With r2SCAN, we obtain for the (111) GaTl2LiF6 surface (Fm-3m) an ionization energy of 6.2 eV.
Calculations on the (100) Nb2SnO6 surface (C2/c) with r2SCAN yield an ionization energy of 5.5 eV.